Simulation summary

We ran r2SCAN+D3(BJ)-ATM on Au5Sn in R32, rhombohedral and found that its density of states within about 0.4 eV of the Fermi level is 0.259 states/eV per atom.

We ran HSE12s on a Ni_Ir center (next to 6 Gd and 3 In) in GdIrIn in P31m, trigonal (1/9 substitution) and found that its density of states within about 0.4 eV of the Fermi level is 0.537 states/eV per atom, its spin polarisation near the Fermi level is 11.89 %, its net spin moment of the cell is 65.14 μB and its largest spin moment on one atom is 7.165 μB.

We ran r2SCAN on a neutral He_i center in Rh in Fm-3m, cubic (27 atoms per supercell) and found that its density of states within about 0.4 eV of the Fermi level is 1.334 states/eV per atom.

When TaNbMo4P6 in P-6m2, hexagonal is calculated with r2SCAN, the density of states within about 0.4 eV of the Fermi level is 0.430 states/eV per atom.

When a W_Zr center in Zr2Cu2GeSiP2 in P-4m2, tetragonal (1/8 substitution) is calculated with r2SCAN, the density of states within about 0.4 eV of the Fermi level is 0.262 states/eV per atom.

We ran rev-vdW-DF2 on Y6BSe3S2 in C2/m, monoclinic and found that its density of states within about 0.4 eV of the Fermi level is 0.347 states/eV per atom.

We ran HSE06 on Pt2AuAg3 in P-3m1, trigonal and found that its density of states within about 0.4 eV of the Fermi level is 0.289 states/eV per atom.

When a Ti_In center in fluorite-type AuIn2 (1/16 substitution) is calculated with r2SCAN, the density of states within about 0.4 eV of the Fermi level is 0.388 states/eV per atom.